{"formula": "hcp Zn", "sg": "P63/mmc", "case": "Cd substituting for Zn, 1 in 36", "xc": "r2SCAN", "density of states within about 0.4 eV of the Fermi level [states/eV per atom]": 0.192}
{"formula": "trigonal TaNbCN", "sg": "P3m1, no. 156", "xc": "r2SCAN", "density of states within about 0.4 eV of the Fermi level [states/eV per atom]": 0.487}
{"formula": "Zr6CN5", "sg": "P-3m1", "case": "S substituting for N (site 2 of 3), 20% S", "xc": "LDA", "density of states within about 0.4 eV of the Fermi level [states/eV per atom]": 0.363}
{"formula": "cubic KBa", "sg": "Pm-3m, no. 221", "xc": "optB88-vdW", "density of states within about 0.4 eV of the Fermi level [states/eV per atom]": 1.132, "Drude plasma energy (mean over directions) [eV]": 3.215, "resistivity times mean free path, ρλ (mean over directions) [10⁻¹⁶ Ω m²]": 24.30}